DFT results

Compound	Symmetry	Method	Result
ThAl2	P63/mmc	r2SCAN	width of the hyperbolic range of photon energy 0.00 eV; chroma C* 0.00; lightness L* 87; redness a* 0.00; yellowness b* 0.00; least plasma energy over polarisations 2.83 eV
ZnAl	P4/mmm	r2SCAN	width of the hyperbolic range of photon energy 0.00 eV; chroma C* 8; lightness L* 90; redness a* -3; yellowness b* -7; least plasma energy over polarisations 12.06 eV
B2 LuRh	-	r2SCAN	width of the hyperbolic range of photon energy 0.00 eV; chroma C* 31; lightness L* 77; redness a* -5; yellowness b* 31; least plasma energy over polarisations 5.02 eV
TaWTe4	P-6m2	r2SCAN	width of the hyperbolic range of photon energy 0.11 eV; chroma C* 1; lightness L* 70; redness a* 0.00; yellowness b* -1; least plasma energy over polarisations 0.46 eV
Lu6SbTe5	P-3m1	r2SCAN+rVV10	width of the hyperbolic range of photon energy 0.00 eV; chroma C* 10; lightness L* 59; redness a* 2; yellowness b* 10; least plasma energy over polarisations 4.23 eV
Zr3TlC	Pm-3m	r2SCAN	width of the hyperbolic range of photon energy 0.00 eV; chroma C* 8; lightness L* 78; redness a* -3; yellowness b* -7; least plasma energy over polarisations 3.11 eV
YNiSn	P-62m	r2SCAN	width of the hyperbolic range of photon energy 0.00 eV; chroma C* 9; lightness L* 74; redness a* 9; yellowness b* 1; least plasma energy over polarisations 2.36 eV
Li2AuBi	Fm-3m	r2SCAN	width of the hyperbolic range of photon energy 0.00 eV; chroma C* 1; lightness L* 91; redness a* -1; yellowness b* 1; least plasma energy over polarisations 7.18 eV
SrRh2P2	I4/mmm	r2SCAN	width of the hyperbolic range of photon energy 0.00 eV; chroma C* 6; lightness L* 69; redness a* 5; yellowness b* 3; least plasma energy over polarisations 3.91 eV
MgPt2Al	P4/mmm	r2SCAN	width of the hyperbolic range of photon energy 0.00 eV; chroma C* 4; lightness L* 79; redness a* 4; yellowness b* 1; least plasma energy over polarisations 6.12 eV
CaTl2Pb	P4mm	r2SCAN	width of the hyperbolic range of photon energy 0.00 eV; chroma C* 4; lightness L* 92; redness a* 0.00; yellowness b* 4; least plasma energy over polarisations 5.75 eV
Nb5Ga3	I4/mcm	r2SCAN	width of the hyperbolic range of photon energy 0.00 eV; chroma C* 1; lightness L* 78; redness a* -1; yellowness b* -1; least plasma energy over polarisations 2.07 eV
LiMg2In	Fm-3m	r2SCAN	width of the hyperbolic range of photon energy 0.00 eV; lightness L* 91; least plasma energy over polarisations 4.34 eV
LiTlSb2	P4/mmm	r2SCAN	width of the hyperbolic range of photon energy 0.00 eV; chroma C* 2; lightness L* 82; redness a* -1; yellowness b* 2; least plasma energy over polarisations 3.40 eV
CaAl2B6	Pbam	r2SCAN	width of the hyperbolic range of photon energy 0.13 eV; chroma C* 12; lightness L* 72; redness a* 6; yellowness b* 11; least plasma energy over polarisations 2.47 eV
Sc2Ru12P7	P-6	r2SCAN	width of the hyperbolic range of photon energy 0.00 eV; chroma C* 1; lightness L* 78; redness a* 0.00; yellowness b* 1; least plasma energy over polarisations 1.35 eV